Simulation summary

Lu2Ta3ReRu8OsSn5(010) surface (space group Pmm2) by r²SCAN -> surface energy σ 1.78 J m⁻²
TbFe2SiC (space group Cmcm) by r²SCAN -> atomic volume 13.6 Å^3/atom
Mg6Ti8N7 (magnesium titanium nitride) (space group P-31m) by r²SCAN -> shear modulus 60.9 GPa, Young modulus 154 GPa
Mg6Mo2O9 (space group P-31m) by HSE -> net spin moment 0.00 μ_B/atom
Mn3Pd2 intermetallic (space group Immm) by r²SCAN -> shear modulus 63 GPa, Young modulus 161 GPa
Mo2O5 (molybdenum oxide) (space group Cccm) by r2SCAN+U -> atomic volume 19.6 Å^3/atom
Ir5Bi intermetallic (space group P-1) by r²SCAN -> calculated band gap Eg 0.00 eV
FeIn2Si (iron indium silicide) (space group P2_1/m), ISPIN = 1 by r²SCAN -> ΔHf -0.12 eV per atom
alpha-MnTe (space group P6_3/mmc) by HSE -> calculated band gap Eg 1.34 eV [experimental value: band gap = 1.3 eV (NiAs type)]
SnWO3 (tin tungsten oxide) (space group R-3) by r2SCAN+rVV10 -> net spin moment 0.00 μ_B/atom
Ba3NF3 (space group P2_1/m) by r²SCAN -> mass density 5.02 g/cm^3, energy above the convex hull of competing phases 41 meV atom⁻¹, E_coh 4.81 eV per atom
V4MnNiIrSn (space group Pmmm) by r²SCAN -> net spin moment 0.34 μ_B/atom
Fe2(S2)(SO4)2·22H2O (space group P-1) by r2SCAN+rVV10 -> K0 24 GPa
SrZrSi (space group I4/mmm) by r²SCAN -> mass density 4.29 g/cm^3, energy above the convex hull of competing phases 212 meV atom⁻¹, E_coh 4.51 eV per atom, DOS(EF) 0.56 per eV per atom
WCo6Ge (tungsten cobalt germanide) (space group Fm-3m) by r²SCAN -> net spin moment 0.00 μ_B/atom
YMo2N5 (yttrium molybdenum nitride) (space group Pbam) by r²SCAN -> atomic volume 12.5 Å^3/atom
wurtzite-derived Mg2SbN3 (space group Cmc21) by derived from diffusion Monte Carlo on cohesion (with LDA's fixed nodes) and from the RPA on formation and cohesion (on r2SCAN's orbitals) -> RPA underbinding in the cohesive energy 0.17 eV per atom
CrRuTe3 (chromium ruthenium telluride) (space group Imm2) by r2SCAN+rVV10 -> mass density 7.74 g/cm^3, energy above the convex hull of competing phases 61 meV atom⁻¹, E_coh 3.95 eV per atom, DOS(EF) 0.19 per eV per atom
As2Po2Te (space group R-3m) by r2SCAN+rVV10 -> atomic volume 29.4 Å^3/atom
Ca3As2 (calcium arsenide) (space group Fddd), ISPIN = 1 by r2SCAN+rVV10 -> ΔHf -1.21 eV per atom
cuprokalininite (CuCr2S4), (100) surface by r²SCAN -> surface energy σ 0.77 J m⁻²
Zn3InGaN4 (zinc indium gallium nitride) (space group Pca2_1) by r²SCAN -> atomic volume 12.4 Å^3/atom
Bi4OTe3IF3 (space group P3m1) by r2SCAN+rVV10 -> ΔHf -1.13 eV per atom
K2NaScAl2V8Si14O46 (space group P1) by r2SCAN+U+rVV10 (remark: the magnetic order is undecided) -> max. atomic moment 1.54 μB, saturation magnetization 0.04 T, energy by which FM order is favored over the best competing order -7 meV per magnetic atom